Computed values

PBEsol gives a neutral Te vacancy (next to 1 Nb and 2 W) in a sheet of WNbTe4 (36-atom cell) an electronic DOS in a window of about ±0.4 eV centered on the Fermi energy of 0.613 states/eV per atom.
LDA gives Ti2ReB2 (P4/mbm) an electronic DOS in a window of about ±0.4 eV centered on the Fermi energy of 0.297 states/eV per atom.
PBEsol predicts that Zr_Ti in cubic SrTiO3 (substitution level 1/7) has a lattice parameter a of 3.926 Å, an avg. dopant–NN distance (6 neighbors) of 2.047 Å and an atomic volume change ΔΩ/Ω_0 of 2.682 %.
PBE gives the CGeSi4(100) surface (Imm2) (film thickness 7.2 Å) (remark: doubtful: it includes the strain energy of another functional's geometry) a specific surface energy of 1.05 J m⁻².